First-principles data

We ran RPBE on Al transport along the Σ7 symmetric tilt grain boundary of fcc Ir (boundary plane (321), tilt axis [1̄11]) (remark: the same calculation in r2SCAN missed its lab check) and found that its ΔE_sub of Al relative to the most stable Al state there is 0.00 eV, its energy difference between the substitutional Al–vacancy pair on Ir sites and the most stable state of Al there is 1.09 eV and its ΔE of the Al interstitial or interstitialcy vs. the most stable Al configuration there is 1.03 eV.
When Al diffusion along the coincidence interface of Cu(111) with bcc Ta(110) (matched at 14:10 surface cells, rotated by 10.2°, Ta strained by 3.1% and -2.7%) is calculated with r2SCAN (remark: this method missed its lab check; an idealized interface), the ΔE_sub of Al relative to the most stable Al state there is 0.00 eV and the energy difference between the substitutional Al–vacancy pair on Cu sites and the most stable state of Al there is 0.46 eV.